First-principles data

BaSrCuSi (space group No. 160) / DFT (r2SCAN) / mass per unit volume 3.86 g cm⁻³ / energy relative to competing phases 27 meV per atom / cohesive energy 3.43 eV/atom / N(EF) 0.68 per eV per atom